Computed values

Within HISS, antimony at the silicon position (Sb_Si) in beta-silicon nitride (space group P6₃/m, #176) (M_tot = 1 μ_B at q = 0, M_tot = 0 μ_B at q = -1, metastable state at q = 0) (remark: it has rearranged away from the named sites; one charge is never the lowest (negative U); such barriers missed their lab check, and real ones can be far lower) is found to have a Marcus capture barrier (hole capture at charge -1) of 0.38 eV.

Within HSE06, a zinc–boron defect pair (Zn_Si–B_Si) in silicon (total magnetization (μB): 0 for q = -1, 1 for q = -2) (remark: the pair isn't bound at some charges; other motions may carry the capture; such barriers missed their lab check, and real ones can be far lower) is found to have a Marcus capture barrier (hole capture at charge -2) of 0.30 eV.

Gallium on the nitrogen site (Ga_N) in gallium nitride (total magnetization (μB): 0 for q = +4, 1 for q = +3) was studied in DD-r2SCAN (remark: one charge is never the lowest (negative U); such barriers missed their lab check, and real ones can be far lower), where its Marcus capture barrier (electron capture at charge +4) equals 1.12 eV, its classical capture barrier from the configuration-coordinate curves (hole capture at charge +3) equals 0.10 eV and its Marcus capture barrier (hole capture at charge +3) equals 0.07 eV.

An interstitial boron atom (Bᵢ) in 4H-silicon carbide (space group P6₃mc, #186) (M_tot = 0 μ_B at q = +3, M_tot = 1 μ_B at q = +2, metastable state at q = +3) was studied in HSE06 (remark: such barriers missed their lab check, and real ones can be far lower), where its Marcus capture barrier (electron capture at charge +3) equals 1.74 eV, its classical capture barrier from the configuration-coordinate curves (hole capture at charge +2) equals 0.03 eV and its Marcus capture barrier (hole capture at charge +2) equals 0.04 eV.

Selenium at the oxygen position (Se_O) in m-hafnia (O sublattice position coordinated by 4 Hf atoms, mean separation 2.20 Å, total spin magnetization 0 μB (charge state +6), 1 μB (charge state +5), metastable state of the +6 defect) was studied in HISS (remark: it has rearranged away from the named sites; one charge is never the lowest (negative U); an unsure charge correction; other motions may carry the capture; the carrier changes its orbital on the way; one vibration describes it poorly; such barriers missed their lab check, and real ones can be far lower), where its Marcus capture barrier (electron capture at charge +6) equals 0.61 eV.

Within DD-r2SCAN, Bi on Si's site in α-quartz SiO2 (space group P3221) (net spin 1 μB at charge 0 and 0 μB at charge -1) (remark: one vibration describes it poorly; other motions may carry the capture; such barriers missed their lab check, and real ones can be far lower) is found to have a Marcus capture barrier (hole capture at charge -1) of 1.85 eV.